Computed values

At the PBEsol on HSE06 geometries level, Co_Si in sinoite (Si2N2O) (q = 0, S = 5/2, approximately C1 symmetry) shows a net spin on all the Co atoms of 2.95 electrons, a net spin on all the N atoms of 1.49 electrons, a net spin on all the O atoms of 0.40 electrons and a net spin on all the Si atoms of 0.17 electrons.